{"formula": "PbSrTi2O6", "sg": "Fm-3m", "xc": "SevenNet-0 (machine-learned potential)", "wavenumber of the lowest-lying optical phonon at the Brillouin zone centre (negative if imaginary) [1/cm]": -154.6}
{"formula": "rhombohedral Ge1 Si2 Sn1", "sg": "R3m, rhombohedral", "xc": "PET-MAD-S 1.6 (machine-learned potential)", "wavenumber of the lowest-lying optical phonon at the Brillouin zone centre (negative if imaginary) [1/cm]": 62.54}
{"formula": "rhombohedral Pt1 Ru1", "sg": "R-3m, rhombohedral", "case": "(0001) in-plane biaxial strain of +1%", "xc": "PET-MAD-S 1.6 (machine-learned potential)", "wavenumber of the lowest-lying optical phonon at the Brillouin zone centre (negative if imaginary) [1/cm]": 118.9}
{"formula": "carbon", "case": "2D form, -1.2% in-plane biaxial strain", "xc": "DFT (PBE)", "wavenumber of the lowest-lying optical phonon at the Brillouin zone centre (negative if imaginary) [1/cm]": 873.1}
{"formula": "tetragonal Mo1 Se12 W3", "sg": "P4mm, tetragonal", "xc": "PET-MAD-S 1.6 (machine-learned potential)", "remark": "doubtful: it relaxed to a cell whose proportions differ from the given one's by over 8%", "wavenumber of the lowest-lying optical phonon at the Brillouin zone centre (negative if imaginary) [1/cm]": -38.62}
{"formula": "orthorhombic stannic sulfide", "sg": "Ibam, orthorhombic", "xc": "PET-OMAD-S+D3(BJ) (machine-learned potential)", "wavenumber of the lowest-lying optical phonon at the Brillouin zone centre (negative if imaginary) [1/cm]": 55.92}
{"formula": "hexagonal chromium(III) nitride", "sg": "P-6m2, hexagonal", "case": "constrained to the WN lattice", "xc": "MACE-MPA-0 (machine-learned potential)", "wavenumber of the lowest-lying optical phonon at the Brillouin zone centre (negative if imaginary) [1/cm]": -231.1}
{"formula": "tetragonal K1 Li1 Te1", "sg": "P4/nmm, tetragonal", "case": "(001) in-plane biaxial strain of -1%", "xc": "DFT (PBEsol)", "wavenumber of the lowest-lying optical phonon at the Brillouin zone centre (negative if imaginary) [1/cm]": 67.19}
{"formula": "orthorhombic Hf1 N2 V1", "sg": "Pmmn, orthorhombic", "xc": "DFT (r2SCAN)", "wavenumber of the lowest-lying optical phonon at the Brillouin zone centre (negative if imaginary) [1/cm]": 138.3}
{"formula": "trigonal Al2 As1 P1", "sg": "P3m1, trigonal", "case": "(0001) in-plane biaxial strain of +0.75%", "xc": "DFT (r2SCAN)", "wavenumber of the lowest-lying optical phonon at the Brillouin zone centre (negative if imaginary) [1/cm]": 53.02, "mean electronic dielectric constant ε∞": 7.788, "directionally averaged long-wavelength refractive index": 2.791, "refractive index difference ne − no": -0.013}
{"formula": "trigonal S1 Se1 Te1 Zn3", "sg": "P3m1, trigonal", "xc": "PET-OMat-S (machine-learned potential)", "wavenumber of the lowest-lying optical phonon at the Brillouin zone centre (negative if imaginary) [1/cm]": 40.98}
{"formula": "orthorhombic Ge1 Pb2 Sn1", "sg": "Pmm2, orthorhombic", "xc": "PET-MAD-S 1.6 (machine-learned potential)", "wavenumber of the lowest-lying optical phonon at the Brillouin zone centre (negative if imaginary) [1/cm]": 21.66}
{"formula": "orthorhombic Nb3 Sb4 Ta1", "sg": "Pmm2, orthorhombic", "xc": "MACE-MPA-0 (machine-learned potential)", "wavenumber of the lowest-lying optical phonon at the Brillouin zone centre (negative if imaginary) [1/cm]": 58.60}
{"formula": "tetragonal Br1 La1 S4 Sc2", "sg": "P4/mmm, tetragonal", "case": "applied [001]–[100] shear of +1.5%", "xc": "DFT (PBEsol)", "wavenumber of the lowest-lying optical phonon at the Brillouin zone centre (negative if imaginary) [1/cm]": 18.65}
{"formula": "monoclinic Br4 Cu1 Ga1", "sg": "P2/m, monoclinic", "xc": "PBE+D3(BJ)", "wavenumber of the lowest-lying optical phonon at the Brillouin zone centre (negative if imaginary) [1/cm]": -131.9}
{"formula": "C15 MgCu₂", "xc": "SevenNet-l3i5 (machine-learned potential)", "wavenumber of the lowest-lying optical phonon at the Brillouin zone centre (negative if imaginary) [1/cm]": 84.95}